DFT-r2SCAN predicts that SrGe2O3S2 in P21/c has a compression modulus of 43 GPa. DFT-r2SCAN gives SrGa4O7 in C2/c, monoclinic a compression modulus of 102 GPa. DFT-r2SCAN predicts that MgNiIrSn in I-4m2 has a compression modulus of 159 GPa. r2SCAN+rVV10 gives Ba3OTe2 in Pnma, orthorhombic a compression modulus of 32 GPa.